Computed values

transition-state theory on r2SCAN+rVV10 gives methoxo(methyl)bis(methylcyclopentadienyl)hafnium adsorbed on a full inhibitor layer of acetylacetone (enol) (bound by Hacac → C5H7O2* + ½ H2; 2.5 per nm²) on clean (0001) facet of Ru (A = 1.57 nm², P = 10 Pa) (remark: not checked against measurements; with estimated vibrations) a log10(equilibrium coverage) of the molecularly adsorbed species at 250 °C, as a fraction of sites and with reactions neglected of -6.1.

transition-state theory on optB88-vdW//r2SCAN+rVV10 gives Mo(CO)6 adsorbed on clean (111) facet of Cu (A = 0.88 nm², P = 10 Pa) (remark: not checked against measurements) a log10(equilibrium coverage) of the molecularly adsorbed species at 250 °C, as a fraction of sites and with reactions neglected of -13.4.

transition-state theory on HSE06-D3(BJ)//r2SCAN+rVV10 predicts that tetrakis(dimethylamido)hafnium adsorbed on a full inhibitor layer of CF3COOH (bound by CF3COOH + OH* → C2O2F3* + H2O; 3.4 per nm²) on a-SiO₂ slab with 4.1 surface OH per nm² (A = 1.45 nm², P = 10 Pa) (remark: not checked against measurements; one patch of a glass that a learned potential made; the slab has a lower form; with estimated vibrations) has a log10(equilibrium coverage) of the molecularly adsorbed species at 250 °C, as a fraction of sites and with reactions neglected of -15.9.

transition-state theory on rev-vdW-DF2//r2SCAN+rVV10 gives trimethylindium adsorbed on amorphous Al2O3 with 7.2 OH per nm² (1.11 nm² cell, gas at 10 Pa) (remark: not checked against measurements; includes a surface proton's move; one patch of a glass that a learned potential made; the slab has a lower form) a log10(equilibrium coverage) of the molecularly adsorbed species at 250 °C, as a fraction of sites and with reactions neglected of -5.0.

transition-state theory on optB88-vdW//r2SCAN+rVV10 predicts that tetrakis(dimethylamido)molybdenum adsorbed on a full inhibitor layer of acetic acid (bound by AcOH → C2H3O2* + ½ H2; 7.4 per nm²), less one molecule per cell, on clean (110) facet of W (A = 1.48 nm², P = 10 Pa) (remark: not checked against measurements; with estimated vibrations) has a log10(equilibrium coverage) of the molecularly adsorbed species at 250 °C, as a fraction of sites and with reactions neglected of -9.8.

transition-state theory on rev-vdW-DF2//r2SCAN+rVV10 gives Mo(CO)6 adsorbed on a full inhibitor layer of trimethoxy(propyl)silane (bound by Si(nPr)(OMe)3 → SiC5H13O2* + CH2O* + ½ H2; 2.0 per nm²) on clean (110) facet of Mo (A = 1.54 nm², P = 10 Pa) (remark: not checked against measurements; with estimated vibrations) a log10(equilibrium coverage) of the molecularly adsorbed species at 250 °C, as a fraction of sites and with reactions neglected of -8.8.

transition-state theory on optB88-vdW//r2SCAN+rVV10 predicts that TiCl4 adsorbed on a full inhibitor layer of acetic acid (bound by AcOH → C2H3O2* + ½ H2; 5.6 per nm²) on bare TiN(100) slab (A = 1.78 nm², P = 10 Pa) (remark: not checked against measurements; the adsorbed precursor is ionized, so this holds only at about one per cell; with estimated vibrations) has a log10(equilibrium coverage) of the molecularly adsorbed species at 250 °C, as a fraction of sites and with reactions neglected of -5.8.

transition-state theory on rev-vdW-DF2//r2SCAN+rVV10 gives MoCl5 adsorbed on a full inhibitor layer of pivalic acid (bound by tBuCOOH + NH2* → C5H9O2* + NH3; 3.4 per nm²), less one molecule per cell, on amorphous Si3N4 with 4.3 NH2 and 4.3 NH per nm² (1.16 nm² cell, gas at 10 Pa) (remark: not checked against measurements; one patch of a glass that a learned potential made; the slab has a lower form; with estimated vibrations) a log10(equilibrium coverage) of the molecularly adsorbed species at 400 °C, as a fraction of sites and with reactions neglected of -8.1.

transition-state theory on optB88-vdW//r2SCAN+rVV10 gives tetrakis(tert-butoxo)hafnium adsorbed on a full inhibitor layer of butanethiol (bound by BuSH + OH* → C4H9S* + H2O; 3.3 per nm²) on a-HfO₂ slab with 6.7 surface OH per nm² (A = 1.19 nm², P = 10 Pa) (remark: not checked against measurements; crowded by its periodic images; one patch of a glass that a learned potential made; with estimated vibrations) a log10(equilibrium coverage) of the molecularly adsorbed species at 250 °C, as a fraction of sites and with reactions neglected of -3.2.